a learned potential, which relaxed it where DFT didn't run on Zr2Pt5In4 (space group P-3m1) finished: volume, as a learned potential alone relaxes it = 19.23 Å³ per atom, formation energy, as a learned potential alone relaxes it = -0.687 eV per atom, energy above rivals, as a learned potential alone relaxes it = 113 meV per atom
the learned potential PET-OMATPES, at its own relaxed structure and not DFT's run on LaFeH6 (space group R-3m) finished: volume, as a learned potential alone relaxes it = 9.22 Å³ per atom, formation energy, as a learned potential alone relaxes it = -0.256 eV per atom, energy above rivals, as a learned potential alone relaxes it = 114 meV per atom
a learned potential, which relaxed it where DFT didn't run on zirconium(II) chloride (ZrCl2) (space group Immm) finished: volume, as a learned potential alone relaxes it = 22.44 Å³ per atom, formation energy, as a learned potential alone relaxes it = -1.726 eV per atom, energy above rivals, as a learned potential alone relaxes it = 202 meV per atom
the learned potential PET-MAD, at its own relaxed structure and not DFT's run on InIBr (space group C2/c) finished: volume, as a learned potential alone relaxes it = 40.07 Å³ per atom, formation energy, as a learned potential alone relaxes it = -0.758 eV per atom, energy above rivals, as a learned potential alone relaxes it = 26 meV per atom
a learned potential, which relaxed it where DFT didn't run on Cu3MoO6 (space group R-3) finished: volume, as a learned potential alone relaxes it = 10.87 Å³ per atom, formation energy, as a learned potential alone relaxes it = -1.014 eV per atom, energy above rivals, as a learned potential alone relaxes it = 249 meV per atom
a learned potential, which relaxed it where DFT didn't run on Rb3AgSnO5 (space group P-1) finished: volume, as a learned potential alone relaxes it = 19.87 Å³ per atom, formation energy, as a learned potential alone relaxes it = -1.355 eV per atom, energy above rivals, as a learned potential alone relaxes it = 43 meV per atom
a learned potential, which relaxed it where DFT didn't run on Rb3CrBr3Cl2 (space group P6_3/mcm) finished: volume, as a learned potential alone relaxes it = 29.73 Å³ per atom, formation energy, as a learned potential alone relaxes it = -1.713 eV per atom, energy above rivals, as a learned potential alone relaxes it = 113 meV per atom
a learned potential, which relaxed it where DFT didn't run on Zr3Ta2Ge3B (space group P6_3/mcm) finished: volume, as a learned potential alone relaxes it = 16.47 Å³ per atom, formation energy, as a learned potential alone relaxes it = -0.808 eV per atom, energy above rivals, as a learned potential alone relaxes it = 37 meV per atom